{"compound": "Ag4Co", "space_group": "I4/m", "method": "SevenNet-l3i5 (machine-learned potential)", "frequency of the lowest Γ-point optical mode (negative values denote imaginary frequencies) [cm^-1]": 70.27}
{"compound": "cubic perovskite O3SiSr", "system": "-1.5% uniaxial strain along [110]", "method": "DFT (r2SCAN)", "E_strained − E_unstrained [meV/atom]": 3.074, "longitudinal stress in uniaxial tension (+) or compression (−) [GPa]": -6.509}
{"compound": "GaLa2Ni2", "space_group": "Immm", "method": "DFT (PBEsol)", "bulk modulus B [GPa]": 85}
{"compound": "Cd3SeTe2", "space_group": "I-4m2", "method": "DFT (PBEsol)", "volume [Å^3/atom]": 32.1}
{"compound": "pyrochlore Lu2Ti2O7", "space_group": "Fd-3m", "system": "at 3 GPa", "method": "DFT (PBEsol)", "volume [Å^3/atom]": 11.1}
{"compound": "ordered Cd0.25Hg0.5Zn0.25Te", "space_group": "P-4m2", "system": "-2% biaxial strain in the (110) plane", "method": "GAM", "remark": "without LO-TO splitting", "maximum zone-center phonon frequency (no LO-TO splitting) [cm^-1]": 152}
{"compound": "LaMnO6Sb", "space_group": "P312", "system": "-2% biaxial strain in the (10-10) plane", "method": "mTASK", "calculated electronic band gap [eV]": 2.66}
{"compound": "Ti4Al3", "space_group": "P6/mmm", "system": "+1.5% shear strain between [1-100] and [0001]", "method": "DFT (PBEsol)", "frequency of the lowest Γ-point optical mode (negative values denote imaginary frequencies) [cm^-1]": 161.7}
{"compound": "Be4O3S", "space_group": "Cm", "method": "DFT (LDA)", "CBM effective mass [m0]": 0.55}
{"compound": "OV2", "space_group": "P-3m1", "method": "MS2", "electronic density of states near the Fermi level (within about 0.2 eV) [states/eV per atom]": 0.639, "mean Fermi speed [10⁵ m/s]": 2.736}
{"compound": "N3Ta4", "space_group": "I4/mmm", "system": "+2.4% uniaxial strain along [001], other dimensions held", "method": "PET-OMat-S (machine-learned potential)", "E_strained − E_unstrained [meV/atom]": 11.67, "longitudinal stress in uniaxial tension (+) or compression (−) [GPa]": 12.46}
{"compound": "TiMn2Ga", "space_group": "Fm-3m", "system": "-2.4% biaxial strain in the (001) plane", "method": "DFT (r2SCAN)", "remark": "doubtful", "volume [Å^3/atom]": 14.0}
{"compound": "PPd2", "space_group": "Fm-3m", "method": "DFT (r2SCAN)", "remark": "without LO-TO splitting", "maximum zone-center phonon frequency (no LO-TO splitting) [cm^-1]": 263}
{"compound": "Se3Y2", "space_group": "R-3c", "system": "on the lattice of Sc2Se3", "method": "DFT (r2SCAN)", "remark": "without LO-TO splitting", "maximum zone-center phonon frequency (no LO-TO splitting) [cm^-1]": 275}
{"compound": "PtS7Sn3Te", "space_group": "R3m", "method": "hybrid DFT (HSE06)", "volume [Å^3/atom]": 24.3}
{"compound": "Cs2GeHgS4", "space_group": "C2", "method": "DFT (r2SCAN)", "ΔH_f [eV atom⁻¹]": -0.91}